When Ti substituting for In at the In core of a 90° Shockley partial in InP (space group No. 216) (Burgers vector 1/6⟨112⟩, line along ⟨110⟩, glide plane (111), core structure: glide set, with the double-period reconstruction, one defect per 16.7 Å of line) is calculated with DFT-r2SCAN, the shortest interatomic distance to Ti at the core in charge state +1 is 2.38 Å, the q_Löwdin(Ti) at the dislocation core, defect charge q = +1 is 0.96 e, the distance of the lowest-energy site from the dislocation core centre, charge state +1 is 3.6 Å and the excess Voronoi volume of its most stable site in the clean dislocation core, for charge state +1 is -2.7 %.